Computed values

compound & symmetry & case & method & remark & result \\
\hline
amorphous Ga2O3 & - & Ga atom (neighbours O at 1.81, 1.90, 1.92 and 2.03 Å; nearest metal Ga at 2.84 Å; 2.18 Å from the defect) at an O vacancy with one H 2.1 Å away (charge 0; as H on metal; the missing O was bonded to 2 Ga; the metals nearest to the vacant site are Ga at 1.2 Å, Ga at 2.2 Å, Ga at 3.2 Å, Ga at 3.5 Å and Ga at 3.5 Å) & HSE06 on r2SCAN geometries & not checked against measurements; a learned potential made the glass; this method's Ga and In couplings were 30 to 70% too small in two measured radicals; the isotropic part lacks core polarization; this form is never the stable one in HSE06 & Ga-69 isotropic HFCC 191 MHz; ⁶⁹Ga hyperfine tensor eigenvalue closest to zero 176 MHz; intermediate-magnitude principal value of the ⁶⁹Ga hyperfine tensor 179 MHz; ⁶⁹Ga hyperfine coupling A$_{zz}$ (largest-magnitude principal value) 218 MHz \\
hydrogen loss from adsorbed NH$_3$ (NH$_3$* → NH$_2$* + H*) on the Rh(111) slab carrying 1.9 preadsorbed C5H4Me groups per nm² & - & in-plane cell area 1.57 nm² & harmonic transition-state theory on rev-vdW-DF2 & this method missed its lab check on clean surfaces' barriers & log10 k$_f$(200 °C) in s⁻¹ 1.7; log10 k$_f$(300 °C) in s⁻¹ 3.7; log10 k$_f$(400 °C) in s⁻¹ 5.1; log10 of the site-normalized backward rate constant in s⁻¹ at unit coverages, 300 °C 4.1; log10 of the reactive uptake coefficient at 300 °C, excluding site blocking by the layer -4.8 \\
amorphous In-Ga-Zn oxide (In:Ga:Zn = 5:1:6) & - & Zn atom (bonded to 5 O; 3.20 Å from the defect) at an O vacancy with one H 2.7 Å away (charge -1; as H on metal; the missing O was bonded to 2 In and 2 Zn; the metals nearest to the vacant site are In at 1.7 Å, Zn at 1.9 Å, In at 2.0 Å, Zn at 2.7 Å and Ga at 3.6 Å) & DFT (r2SCAN) & such values missed their lab check; a learned potential made the glass; it may ionize in a larger cell; metals trap two of the electrons, and in HSE06 such forms are almost never as stable as charge +1 & QCC C_Q for Zn-67 14.6 MHz; quadrupolar asymmetry parameter η$_Q$ 0.24 \\
amorphous In-Zn oxide (In:Zn = 1:3) & - & Zn atom (bonded to 3 O and 1 H; to 4 O without the defect; 1.93 Å from the defect) at an O vacancy holding two H (charge 0; as two H on metals; the missing O was bonded to 1 In and 3 Zn; nearest metals In at 2.0 Å, Zn at 2.1 Å, Zn at 2.1 Å, Zn at 2.3 Å and In at 3.3 Å) & DFT (r2SCAN) & not checked against measurements; a learned potential made the glass; with the core hole its sign may differ & Zn 1s BE shift (initial state only) vs. mean Zn BE of the defect-free film 0.51 eV; initial-state Zn 1s core-level shift (CLS) from the same atom's binding energy in the pristine structure 0.67 eV \\
AlAs & F-43m & under equibiaxial tensile strain in the (111) plane, relaxed along the normal & DFT (r2SCAN) & - & in-plane Cauchy stress (σ$_1$ + σ$_2$)/2 under 24% biaxial strain 14.4 GPa; in-plane Cauchy stress (σ$_1$ + σ$_2$)/2 under 26% biaxial strain 14.1 GPa \\
AlN(10-10) with 1 ML OH atop surface Al and 1 ML H atop surface N (one per site) & - & band of the antisymmetric Al-N stretch of NH bonded to three Al (one mode per cell) at the reacting site before the step O-H* + HfCl4 → O-HfCl3* + HCl, in-plane cell area of 0.9 nm² & r2SCAN+rVV10 & - & d$_{avg}$ of the bonds involved in the stretching mode 1.894 Å; Cartesian force constant of the bonded pair projected onto the bond axis 9.1 eV/Å² \\
NiCl(ads) on NiSi$_2$(111) with Si termination and a precoverage of 15.6 Si/nm² & - & in-plane cell area 1.15 nm² & r2SCAN+rVV10//rev-vdW-DF2 & the same calculation in rev-vdW-DF2 missed its lab check on clean surfaces; an adsorbed state may be short-lived & E$_f$ [reference phases: Ni(s), HCl(g), H$_2$(g)] -1.00 eV; change in adsorption energy relative to the clean surface (positive = weaker binding) 0.41 eV \\
interstitial Si near the interface of SiO2 on Si(001) (model 3) & - & 4.2 Å inward from interface 1 in amorphous SiO$_2$, bonded to 4 O at q = +2 and to 3 O + 1 Si at q = 0 & hybrid DFT (HSE06) & one site in one model; one charge is only metastable; the defect moves or rebonds away from this site; this method missed its lab check & (+2/+1) charge transition level above the Si VBM -0.72 eV; (+2/+1) charge transition level below the CBM of Si 1.85 eV; ε(+2/+1) − E$_{VBM}$, a-SiO$_2$ 2.96 eV; trap depth below the conduction band of amorphous SiO$_2$, +2/+1 transition 4.51 eV \\
hydroxylated bixbyite In2O3(111), with 3.4 bridging OH per nm² & - & surface In atom (bonded to 5 O; 1.3 Å below the adsorbate-free surface's top heavy atom) beside reacted SiMe3Cl (split into C3H9Si (on O) and Cl (on In)), coverage 0.56 per nm² & r2SCAN ΔSCF on r2SCAN+rVV10 geometries & its lab check passed, but had no case like this; other products may be lower & In 3d5/2 relative binding energy (substrate line set to zero) 0.26 eV; initial-state term of ΔE$_B$(In 3d5/2) relative to the substrate line 0.18 eV; relaxation contribution to the In 3d5/2 chemical shift with respect to the substrate peak 0.08 eV \\
the reaction Ru(chd)(CO)* → Ru(chd)* + CO* on Ru/Si-terminated CsCl-type RuSi(110) precovered with 14.4 Si per nm² & - & 0.97 nm² cell, chd: 1,3-cyclohexadiene & RPBE//rev-vdW-DF2 & the surface itself rearranges; an adsorbed state may be short-lived; the saddle has no imaginary mode on a rigid slab & transition-state energy relative to the separately adsorbed products 0.86 eV \\
reaction ScCp2Cl(g) + 8/3 SiH3Cl(g) → ScSi(s) + 1/6 SiCl4(g) + 2 CpH(g) + 3/2 SiCl2(g) + 3 H2(g) & - & - & optB88-vdW//rev-vdW-DF2 & this method missed its lab check, putting depositions too far uphill & reaction energy (electronic) 3.82 eV; reaction free energy at 200 °C with each gas at 1 bar 1.89 eV; reaction free energy at 300 °C with each gas at 1 bar 1.51 eV; reaction free energy at 400 °C with each gas at 1 bar 1.13 eV \\
m-HfO$_2$ & - & Ca$_\text{Hf}$–W$_\text{Hf}$ complex, charge -2, spin 1, about C1 symmetry, nucleus: O with 2 Hf at 2.04 to 2.09 Å and 1 W at 2.07 Å, 2.07 Å from the atom with the most spin & PBEsol on HSE06 geometries & - & a$_{iso}$(¹⁷O) 3.06 MHz; A$_{dip}$(¹⁷O) (A∥ = A$_{iso}$ + 2A_dip) -2.44 MHz; ¹⁷O C$_Q$ -2.72 MHz; spin-up minus spin-down electron count in the atom's Voronoi cell 0.086 electrons \\